When Sc4NiZn in F-43m is calculated with r²SCAN, the volume is 20 Å3/atom. We ran r²SCAN on La2YSn in P4/mmm and found that its volume is 31 Å3/atom.